DFT results

According to r2SCAN+rVV10, BiSnTe₃ (space group #148) has a formation energy of -0.21 eV per atom.
At the r2SCAN meta-GGA level, Li₈Nb₇O₂₄Ta (space group #146) shows a bulk modulus of 119 GPa.